DFT results

r2SCAN gives the Al vacancy on Al/Y-terminated D019 Al3Y(0001) (unreconstructed surface) (remark: not checked against measurements; this ideal face wouldn't be stable in equilibrium) a Vineyard attempt frequency ν* of 10 THz and a saddle-point unstable-mode frequency (absolute value) of 1.4 THz.
r2SCAN predicts that the Sc adatom on the Sc/Si-terminated (010) surface of CrB-type ScSi (non-reconstructed surface, lowest-γ termination) (remark: not checked against measurements; uses lower magnetic states in which it wasn't relaxed) has a Vineyard pre-exponential factor of the jump rate along [001] of 4.0 THz and a modulus of the imaginary normal-mode frequency at the saddle-point configuration, jump along [001] of 0.4 THz.
r2SCAN gives the Ta vacancy on Si/Ta-terminated C40 TaSi2(11-20) (ideal cut, lowest-energy termination) (remark: not checked against measurements; a lower path may exist; a lower form of the defect may exist; this ideal face wouldn't be stable in equilibrium) a Vineyard pre-exponential factor of the jump rate along [001] of 1400 THz and a modulus of the imaginary normal-mode frequency at the saddle-point configuration, jump along [001] of 2.0 THz.
r2SCAN gives the Si adatom on the Si/Zr-terminated (001) surface of CrB-type ZrSi (unreconstructed surface) (remark: not checked against measurements; this ideal face wouldn't be stable in equilibrium) a Vineyard pre-exponential factor of the jump rate along [100] of 73 THz and a modulus of the imaginary normal-mode frequency at the saddle-point configuration, jump along [100] of 2.4 THz.
r2SCAN gives atomic Al adsorbed on the Al-terminated (101) surface of Al₃V (Strukturbericht D0_22) (non-reconstructed surface, lowest-γ termination) (remark: not checked against measurements; uses lower magnetic states in which it wasn't relaxed; this ideal face wouldn't be stable in equilibrium) a Vineyard attempt frequency across [010] of 68 THz and a TS imaginary frequency, magnitude, across [010] of 3.2 THz.
r2SCAN predicts that the Pd adatom on the Pd-terminated (112̄0) surface of Fe₂P-type Pd₂Si (non-reconstructed surface, lowest-γ termination) (remark: not checked against measurements; the vibrations may not be converged with the k-points; this ideal face wouldn't be stable in equilibrium; the crystal distorts easily, so it may depend on the cell; may be far off, as the crystal is nearly unstable; an unusually small prefactor, for which the harmonic approximation is untested) has a Vineyard pre-exponential factor of the jump rate along [001] of 0.011 THz.
r2SCAN predicts that the scandium adatom on the aluminum/scandium-terminated (111) face of L1_2-ordered Al₃Sc (unreconstructed surface) (remark: not checked against measurements) has a Vineyard attempt frequency ν* of 40 THz and a saddle-point unstable-mode frequency (absolute value) of 2.2 THz.
r2SCAN predicts that the Ti vacancy on Si/Ti-terminated FeB-type TiSi(001) (ideal cut, lowest-energy termination) (remark: not checked against measurements; may include the magnetism of the slab's underside; uses lower magnetic states in which it wasn't relaxed; this ideal face wouldn't be stable in equilibrium) has a Vineyard pre-exponential factor of the jump rate along [010] of 39 THz and a modulus of the imaginary normal-mode frequency at the saddle-point configuration, jump along [010] of 3.1 THz.
r2SCAN gives the Si adatom on the Si-terminated (211) surface of CuAl₂-type Ta₂Si (unreconstructed surface) (remark: not checked against measurements; another, rearranged cut of this plane is lower; this ideal face wouldn't be stable in equilibrium) a Vineyard attempt frequency across [1̄11] of 33 THz and a TS imaginary frequency, magnitude, across [1̄11] of 2.6 THz.
r2SCAN predicts that the Si adatom on Mo/Si-terminated A15 Mo3Si(100) (ideal cut, lowest-energy termination) (remark: not checked against measurements) has a Vineyard attempt frequency (along the slower of two perpendicular surface axes) of 1.9 THz and a magnitude of the saddle's imaginary frequency (along the slower of two perpendicular surface axes) of 2.2 THz.
r2SCAN predicts that the Si adatom on Ni/Si-terminated fluorite NiSi2(110) (unreconstructed surface) (remark: not checked against measurements; this ideal face wouldn't be stable in equilibrium) has a Vineyard pre-exponential factor of the jump rate along [1̄10] of 12 THz and a modulus of the imaginary normal-mode frequency at the saddle-point configuration, jump along [1̄10] of 1.6 THz.
r2SCAN gives the Cu vacancy on fcc Cu(331) (ideal cut) (remark: not checked against measurements) a Vineyard attempt frequency across [1̄10] of 290 THz and a TS imaginary frequency, magnitude, across [1̄10] of 1.9 THz.
r2SCAN gives the Si adatom on Pt₂Si(110) (I4/mmm phase, Si-terminated) (non-reconstructed surface, lowest-γ termination) (remark: not checked against measurements) a Vineyard attempt frequency across [1̄10] of 2.3 THz and a TS imaginary frequency, magnitude, across [1̄10] of 1.6 THz.
r2SCAN predicts that the surface vacancy V_Al on L1_2-structured Al₃Zr(100) with a mixed Al–Zr top layer (non-reconstructed surface, lowest-γ termination) (remark: not checked against measurements; may include the magnetism of the slab's underside; uses lower magnetic states in which it wasn't relaxed) has a Vineyard attempt frequency ν* of 31 THz and a saddle-point unstable-mode frequency (absolute value) of 3.5 THz.